HSE06 hybrid DFT gives a (010)-oriented NbTi₂C surface [C2/m] (10.6 Å thick film) a calculated band gap of 0.00 eV.
HSE12 predicts that Na4LiI5 [Immm] has a calculated band gap of 5.00 eV.
vdW-DF2 gives TiV5S6 [P-31m] a calculated band gap of 0.00 eV.
r2SCAN meta-GGA predicts that a (110)-oriented La₅NS₄ surface [I4/mmm] (5.7 Å thick film) has a calculated band gap of 0.00 eV.
HSEsol+SOC gives a (010)-oriented SrBa₂S₃ surface [Immm] (9.3 Å thick film) a calculated band gap of 3.06 eV.
HSE06 hybrid DFT gives a (001)-oriented AlCuNi surface [Cmcm] (5.7 Å thick film) a calculated band gap of 0.00 eV.
r2SCAN meta-GGA gives Ag4ZnIn2 [C2/m] a calculated band gap of 0.00 eV.
GGA-PBEsol gives a (100)-oriented PdLaGeN surface [P4/nmm] (5.9 Å thick film) a calculated band gap of 0.00 eV.
GGA-PBEsol predicts that a (112̄0)-oriented CuSr₂Ba surface [R3̄m] (10.9 Å thick film) has a calculated band gap of 0.00 eV.
r2SCAN meta-GGA predicts that a thin film exposing the (110) face of AgAu₈ (roughly 12 Å in thickness, a {100} face of the cubic parent, outermost gold substituted with platinum) has a calculated band gap of 0.00 eV.
HSE06 hybrid DFT predicts that Al₂CoTi [R3̄m] has a calculated band gap of 0.00 eV.
HSE06 hybrid DFT predicts that Ba2Sr2Au4AsP3 [C2] has a calculated band gap of 0.00 eV.